clean Cu(100) vs. amorphous SiO₂ with 4.1 OH/nm², initial uptake of (cyclopentadienyl)tris(dimethylamido)hafnium with no inhibitor, precursor at 10 Pa; transition-state theory on r2SCAN+rVV10 (no better than guessing on published processes) (remark: this method missed its lab check on sticking probabilities; first steps on ideal surfaces, not a film's selectivity; one patch of a glass that a learned potential made; the limits are for a further step that takes 1 s or no time; the slab has a lower form; this approach missed its lab check on selectivity; uptake on Cu(100) may be too high); lower limit of log10 of the uptake rate on Cu(100) over that on SiO2 (350 °C) -2.2; upper limit of log10 of the uptake rate on Cu(100) over that on SiO2 (350 °C) -0.6